Computed values

| Formula | Symmetry | System | expt. | Theory | Result |
|---|---|---|---|---|---|
| Pb2Si2CGe3 | Cm | - | - | r2SCAN | density 6.367 g/cm³; mean distance to the nearest neighbour 2.250 Å; lattice constant a 13.35 Å; lattice constant b 3.979 Å; lattice constant c 6.967 Å; β of the conventional cell 99.00 ° |
| YZrPtPd | F-43m | - | - | r2SCAN | density 10.08 g/cm³; mean distance to the nearest neighbour 2.954 Å; lattice constant a 6.822 Å; mean distance from the Zr site to its 8 nearest neighbours 2.954 Å |
| RbBiCl3F | Cm | - | - | PBEsol | density 3.936 g/cm³; mean distance to the nearest neighbour 2.625 Å; lattice constant a 9.682 Å; lattice constant b 4.391 Å; lattice constant c 9.158 Å; β of the conventional cell 114.5 ° |
| NaHBrI | Pm | - | - | r2SCAN | density 3.042 g/cm³; mean distance to the nearest neighbour 2.121 Å; lattice constant a 4.402 Å; lattice constant b 4.265 Å; lattice constant c 6.789 Å; β of the conventional cell 98.77 ° |
| InAl3N4 | Amm2 | - | - | r2SCAN | density 4.493 g/cm³; mean distance to the nearest neighbour 1.918 Å; lattice constant a 3.193 Å; lattice constant b 6.421 Å; lattice constant c 9.078 Å; mean distance from the N site to its 4 nearest neighbours 1.965 Å |
| Sn2PbZnSeTe3 | Amm2 | - | - | r2SCAN | density 6.382 g/cm³; mean distance to the nearest neighbour 2.783 Å; lattice constant a 4.406 Å; lattice constant b 11.94 Å; lattice constant c 9.614 Å; mean distance from Pb to its 2 nearest neighbours 2.885 Å |
| cubic boron arsenide | - | +1.5% uniaxial strain along [001] | unstrained BAs (F-43m): density = 5.22 g/cm³ | HSE06 | density 5.193 g/cm³; mean distance to the nearest neighbour 2.073 Å; shortest distance from As to its first shell of neighbours 2.073 Å; longest distance from As to its first shell of neighbours 2.073 Å; mean transverse strain -0.275 % |
| Ta2Ru | P4/mmm | - | - | r2SCAN | density 15.57 g/cm³; mean distance to the nearest neighbour 2.762 Å; lattice constant a 3.193 Å; lattice constant c 9.684 Å; shortest distance from Ru to another atom 2.727 Å |
| VCuSe2 | P6_3mc | - | - | r2SCAN | density 6.484 g/cm³; mean distance to the nearest neighbour 2.387 Å; lattice constant a 3.445 Å; lattice constant c 13.58 Å; mean distance from the V site to its 7 nearest neighbours 2.581 Å |
| Ta8Zr3Nb | C2/m | - | - | PBEsol | density 13.43 g/cm³; mean distance to the nearest neighbour 2.822 Å; lattice constant a 9.409 Å; lattice constant b 9.399 Å; lattice constant c 5.590 Å; β of the conventional cell 114.9 ° |
| Sn3HgSeTe3 | Amm2 | - | - | r2SCAN | density 6.705 g/cm³; mean distance to the nearest neighbour 2.892 Å; lattice constant a 4.461 Å; lattice constant b 12.01 Å; lattice constant c 9.418 Å; mean distance from the Sn site to its first shell of neighbours 3.132 Å |
| Mo4Cu | I4/m | - | - | r2SCAN | density 9.911 g/cm³; mean distance to the nearest neighbour 2.637 Å; lattice constant a 6.869 Å; lattice constant c 3.178 Å; mean distance from the Cu site to its 14 nearest neighbours 2.870 Å |